Ba1 Co2 N2 Pd2 Sr3 [Fmmm, #69] was studied in SevenNet-0 (machine-learned potential) (remark: doubtful: the cell and its end members may not have kept one structure), where its energy relative to the composition-weighted average of Sr2CoPdN and Ba2CoPdN in their P4/mmm forms equals 7.316 meV per atom.